With SevenNet-l3i5 (machine-learned potential), we obtain for F incorporated on the O sublattice (3-fold site) in CaH₂PbO₂Br₂ in Cm (1 in 8) a substitution energy of 0.33 eV. Calculations on Te incorporated on the S sublattice in stannite Cu₂ZnSiS₄ (1 in 16) with r2SCAN yield a substitution energy of 1.47 eV. With WC, we obtain for S incorporated on the Te sublattice (site 1 of 3) in a sheet of ordered W₀.₅Mo₀.₅Se₀.₅Te₁.₅ (1 in 18) (remark: doubtful: it includes the strain energy of another functional's geometry) a substitution energy of -1.16 eV. With HSE06, we obtain for Hg incorporated on the In sublattice (12-fold site) in In₂Au₂Sn₃ in I4mm (1 in 10) a substitution energy of 0.04 eV. With PBEsol, we obtain for W incorporated on the Pd sublattice in Pd₂B in Pnnm (1 in 16) a substitution energy of 2.10 eV. Calculations on In incorporated on the Sn sublattice in BaAu₂Sn in P6₃/mmc (1 in 8) with BEEF-vdW (remark: doubtful: it includes the strain energy of another functional's geometry) yield a substitution energy of 0.15 eV. Calculations on Zn substituting for Cd in Ag2CdSiS4 in Pmn21 (1 in 4) with HSE06 (remark: doubtful: it includes the strain energy of another functional's geometry) yield a substitution energy of -0.17 eV. Calculations on Cu substituting for Co in Heusler TiCo2Al in Fm-3m (1 in 16) with r2SCAN yield a substitution energy of 0.67 eV.